Simulation summary

crystal & symmetry & functional & remark & energy of mixing from ScNi2Pt2Au and ScNi2Pt2Zn in the Imm2 structure [meV/atom] \\
\hline
Sc2Ni4Pt4ZnAu & #25 & HSE06 & doubtful: it includes the strain energy of another functional's geometry & -7.753 \\